Within transition-state theory on rev-vdW-DF2//r²SCAN+rVV10 (no better than guessing on published processes), the initial uptake of bis(ethylcyclopentadienyl)ruthenium after the inhibitor pyridine (100 Pa; a full layer wherever it stays) on clean Mo(110) vs. methylated amorphous SiO₂ as a proxy for SiOCH, with Si-CH₃ and OH densities of 2.8 and 1.4 nm⁻² (precursor at 10 Pa) (remark: this method missed its lab check on sticking probabilities; first steps on ideal surfaces, not a film's selectivity; one patch of a glass that a learned potential made; the slab may have a lower form; this approach missed its lab check on selectivity; uptake on Mo(110) may be too high; uptake on SiOCH may be too high) is found to have a base-10 logarithm of the uptake rate on Mo(110) relative to SiOCH at 250 °C of 2.1 and a base-10 logarithm of the uptake rate on Mo(110) relative to SiOCH at 350 °C of 1.0.